{"formula": "Sn₃S₄Se₂", "sg": "P3̄m1", "case": "ε_biax = +1.5% in the (0001) plane", "xc": "PBE", "computed E_g [eV]": 0.7}